DFT results

| Formula | Case | Theory | Remark | Result |
|---|---|---|---|---|
| amorphous In-Ga oxide (In:Ga = 1:2) | In atom (with a share of the trapped electrons; neighbours O at 2.09, 2.15, 2.16 and 2.45 Å; nearest metal Ga at 2.54 Å; 2.69 Å from the defect) at an O vacancy holding one H (charge -1; as H on metal; the missing O was bonded to 3 In and 1 Ga; nearest metals Ga at 1.8 Å, In at 2.2 Å, In at 2.4 Å, In at 2.7 Å and Ga at 2.8 Å) | r²SCAN | such values missed their lab check, which had only other elements; a learned potential made the glass; metals trap two of the electrons, and in HSE06 such forms are almost never as stable as charge +1; includes a lasting rearrangement of the glass | quadrupole coupling C_Q of ¹¹⁵In -486 MHz; field-gradient asymmetry η 0.24 |
| amorphous phase of In-Ga-Zn-O with 10:1:1 cation stoichiometry | In atom (bonded to 5 O; 2.75 Å from the defect) at an O vacancy holding one H (charge +1; as H on metal; the missing O was bonded to 3 In and 1 Zn; nearest metals In at 2.2 Å, In at 2.3 Å, Zn at 2.7 Å, In at 2.7 Å and Zn at 3.6 Å) | r²SCAN | such values missed their lab check, which had only other elements; a learned potential made the glass | quadrupole coupling C_Q of ¹¹⁵In -422 MHz; field-gradient asymmetry η 0.27 |
| amorphous In2O3 | In atom (bonded to 6 O; 3.86 Å from the defect) at interstitial H (charge -1; as H on metal; nearest metals In at 1.7 Å, In at 3.1 Å, In at 3.1 Å, In at 3.2 Å and In at 3.5 Å) | LAK on r²SCAN geometries | such values missed their lab check, which had only other elements; a learned potential made the glass; usually not the lowest form at this charge; includes a lasting rearrangement of the glass | quadrupole coupling C_Q of ¹¹⁵In -146 MHz |
| amorphous indium-zinc oxide (1:2 In:Zn) | In atom (bonded to 6 O at 2.18 to 2.29 Å), melt-quench model no. 6, without defects | LAK on r²SCAN geometries | such values missed their lab check, which had only other elements; a learned potential made the glass | quadrupole coupling C_Q of ¹¹⁵In -146 MHz |